YHo2Cs3Se6 (space group C2/m) | DFT (PBEsol) (remark: not the ground state) | avg. distance from Ho to its 6 NNs: 2.861 Å | avg. distance from Y to its 6 NNs: 2.864 Å